Computed values

- CuHfS$_{3}$Tl (Cmcm, #63): r2SCAN meta-GGA ⟨V$_{Bader}$⟩(Tl) 28.2 Å³, ⟨V$_{Bader}$⟩(Cu) 12.2 Å³, ⟨V$_{Bader}$⟩(Hf) 12.2 Å³, ⟨V$_{Bader}$⟩(S) 25.4 Å³
- Fe$_{2}$Pt (Immm, #71): r2SCAN meta-GGA magnetic polarization J 1.88 T, P(E$_{F}$) -54 %
- GeLa$_{3}$N (P4/mbm, #127): r2SCAN+rVV10 electric field gradient V$_{zz}$ at Ge 6.94 ×10²¹ V/m², EFG asymmetry parameter η at the Ge site 0.14, Ge quadrupolar coupling constant C$_{Q}$ (absolute value) 32.9 MHz, highest ν$_{NQR}$(Ge) 5.48 MHz, electric field gradient V$_{zz}$ at N 0.88 ×10²¹ V/m², EFG asymmetry parameter η at the N site 0.00
- As$_{2}$Pd$_{6}$Sr (P4/mmm, #123): r2SCAN meta-GGA abs. cross section per particle volume (small sphere in water, 400–700 nm) 22 μm²/μm³, abs. cross section per particle volume (small sphere in water, 700–1350 nm) 5.7 μm²/μm³
- Au$_{2}$Ba$_{6}$Pd (P2$_{1}$/c, #14): r2SCAN meta-GGA PDOS(E$_{F}$) of barium 5d orbitals per eV per atom of Ba 0.91, PDOS(E$_{F}$) of palladium 4d orbitals per eV per atom of Pd 0.055, PDOS(E$_{F}$) of gold 5d orbitals per eV per atom of Au 0.030
- AsHSrZn (P3m1, #156): r2SCAN meta-GGA d$_{NN}$(Zn–H) 1.71 Å, d$_{NN}$(Sr–H) 2.47 Å, d$_{NN}$(Zn–As) 2.49 Å
- HgNaSb (P6$_{3}$mc, #186): r2SCAN+rVV10 abs. cross section per particle volume (small sphere in water, 400–700 nm) 11 μm²/μm³, abs. cross section per particle volume (small sphere in water, 700–1350 nm) 2.6 μm²/μm³
- La3PdAg2In3 (P-62m): r2SCAN meta-GGA ⟨V$_{Bader}$⟩(La) 24.1 Å³, ⟨V$_{Bader}$⟩(Pd) 23.4 Å³, ⟨V$_{Bader}$⟩(Ag) 27.1 Å³, ⟨V$_{Bader}$⟩(In) 26.0 Å³
- Cu$_{2}$HfK$_{2}$Te$_{4}$ (C222, #21): r2SCAN+rVV10 mean Bader effective charge Q$_{B}$ of K 0.81 e, mean Bader effective charge Q$_{B}$ of Cu 0.12 e, mean Bader effective charge Q$_{B}$ of Hf 1.68 e, mean Bader effective charge Q$_{B}$ of Te -0.89 e
- AuB$_{2}$Hf$_{2}$ (Cmmm, #65): r2SCAN meta-GGA ⟨V$_{Bader}$⟩(Hf) 12.6 Å³, ⟨V$_{Bader}$⟩(Au) 23.1 Å³, ⟨V$_{Bader}$⟩(B) 10.2 Å³
- MnRbSe$_{2}$ (I$\bar{4}$m2, #119): r2SCAN+rVV10 Mn quadrupolar coupling constant C$_{Q}$ (absolute value) 5.78 MHz, highest ν$_{NQR}$(Mn) 1.73 MHz, electric field gradient V$_{zz}$ at Se 6.91 ×10²¹ V/m², EFG asymmetry parameter η at the Se site 0.35
- ordered K$_{1.5}$Na$_{0.5}$ZnGe (Pm, #6): HSE06 hybrid DFT computed bandgap energy 0.57 eV
- AuBi$_{3}$Rh (P2$_{1}$/c, #14): r2SCAN+rVV10 ⟨V$_{Bader}$⟩(Rh) 20.1 Å³, ⟨V$_{Bader}$⟩(Au) 24.6 Å³, ⟨V$_{Bader}$⟩(Bi) 27.7 Å³
- ordered Ba$_{0.5}$Sr$_{0.5}$ZrO$_{3}$ (Cmmm, #65): r2SCAN with spin–orbit coupling band gap E$_{g}$ including spin-orbit coupling (r2SCAN) 3.72 eV
- Ca3SbP (Cmcm): r2SCAN+rVV10 elastic stiffness C11 88.8 GPa, elastic stiffness C12 25.5 GPa, elastic stiffness C13 19.6 GPa, elastic stiffness C22 63.4 GPa, elastic stiffness C23 36.4 GPa, elastic stiffness C33 80.5 GPa
- Mn$_{4}$S$_{3}$Se$_{2}$ (C2/m, #12): r2SCAN meta-GGA elastic stiffness C44 33.0 GPa, elastic stiffness C55 26.4 GPa, elastic stiffness C66 35.0 GPa, elastic stiffness C15 3.0 GPa, elastic stiffness C25 2.7 GPa, elastic stiffness C35 2.4 GPa
- C$_{15}$Nd$_{12}$Re$_{5}$ (P$\bar{6}$2m, #189): r2SCAN meta-GGA ⟨V$_{Bader}$⟩(Nd) 19.3 Å³, ⟨V$_{Bader}$⟩(Re) 21.6 Å³, ⟨V$_{Bader}$⟩(C) 14.7 Å³
- Cu$_{3}$S$_{3}$Sc (R$\bar{3}$, #148): r2SCAN meta-GGA E$_{f}$ -0.94 eV per atom
- Ge$_{2}$La$_{2}$OY$_{2}$ (I4/mmm, #139): r2SCAN meta-GGA (remark: metallic, and in good metals electrons carry most of the heat) electronic thermal conductivity at 300 K from the Wiedemann–Franz law (PBEsol) 4.6 W/m·K, bulk modulus divided by modulus of rigidity 1.69, speed of sound (longitudinal) 4.80 km/s, transverse sound velocity 2.76 km/s, mean sound velocity v$_{m}$ 3.07 km/s, Debye temperature T$_{D}$ 314 K, minimum lattice thermal conductivity κ$_{min}$ 0.68 W/m·K
- Al$_{2}$CeZn$_{2}$ (I4/mmm, #139): r2SCAN meta-GGA NN Zn–Zn separation 2.45 Å, d$_{NN}$(Zn–Al) 2.58 Å, d$_{NN}$(Ce–Zn) 3.21 Å
- MgPd9Te2 (P4/mmm): r2SCAN meta-GGA intensity reflection coefficient at 450 nm 60 %, intensity reflection coefficient at 550 nm 63 %, intensity reflection coefficient at 633 nm 65 %, intensity reflection coefficient at 650 nm 65 %
- C5H8FNO2 (P212121): r2SCAN with spin–orbit coupling band gap E$_{g}$ including spin-orbit coupling (r2SCAN) 5.65 eV
- NaY2IrO6 (P21/c): r2SCAN meta-GGA cell volume per atom 12.2 A^3/atom
- As$_{2}$LaRh$_{5}$Sr (P4/mmm, #123): r2SCAN meta-GGA Re ε$_{r}$ at 633 nm wavelength -6.3, imaginary permittivity ε″ at 633 nm 19
- In8Ga2Bi (C2/m): r2SCAN meta-GGA imaginary part of the dielectric constant due to interband transitions at 0.5 eV 239, imaginary part of the dielectric constant due to interband transitions at 0.75 eV 140, imaginary part of the dielectric constant due to interband transitions at 1 eV 80, imaginary part of the dielectric constant due to interband transitions at 1.25 eV 54, imaginary part of the dielectric constant due to interband transitions at 1.5 eV 38, imaginary part of the dielectric constant due to interband transitions at 2 eV 21
- Cr$_{2}$H$_{6}$KO$_{14}$Sc$_{3}$ (R$\bar{3}$m, #166): r2SCAN meta-GGA E$_{f}$ -2.21 eV per atom
- LiAgHgI4 (I-4): r2SCAN+rVV10 elastic stiffness C16 -0.4 GPa
- Ba$_{6}$In$_{5}$Mg (Cmmm, #65): r2SCAN meta-GGA d$_{NN}$(Ba–In) 3.66 Å, d$_{NN}$(Ba–Mg) 3.74 Å
- ZnInGaSn (F-43m): r2SCAN meta-GGA mean Bader effective charge Q$_{B}$ of Zn -0.02 e, mean Bader effective charge Q$_{B}$ of In 0.17 e, mean Bader effective charge Q$_{B}$ of Ga -0.08 e, mean Bader effective charge Q$_{B}$ of Sn -0.07 e
- Li$_{2}$N$_{4}$SiW (I$\bar{4}$, #82): r2SCAN meta-GGA tungsten 5d occupation number per atom 3.5, centre of gravity of the occupied W 5d states with respect to the top of the valence band -3.57 eV, silicon 3p occupation number per atom 1.0, centre of gravity of the occupied Si 3p states with respect to the top of the valence band -4.11 eV, nitrogen 2p occupation number per atom 4.3, centre of gravity of the occupied N 2p states with respect to the top of the valence band -2.31 eV
- LaO$_{6}$ScTc (C2, #5): r2SCAN meta-GGA electron band mass 6.00 m_e
- SrCaMgSbP (Cmc21): r2SCAN+rVV10 electron band mass 0.36 m_e